Computed values

| Formula | Space group | System | Theory | Result |
|---|---|---|---|---|
| TaPt | P4/nmm, no. 129 | +3% biaxial strain in the (100) plane | DFT (PBEsol) | density of states within about 0.2 eV of the Fermi level 0.481 states/eV per atom; mean Fermi velocity 5.489 10⁵ m/s; energy relative to the unstrained cell 19.22 meV/atom; mean in-plane stress, positive in tension 5.803 GPa |
| CsScO2 | P63/mmc, no. 194 | - | HSE06 hybrid DFT | calculated smallest direct gap 4.394 eV; hole mass (harmonic mean over directions) 1.037 m_e; shear modulus (Hill average) 53.53 GPa; Young's modulus (Hill average) 136.5 GPa; elastic constant C11 223.8 GPa; elastic constant C12 71.92 GPa |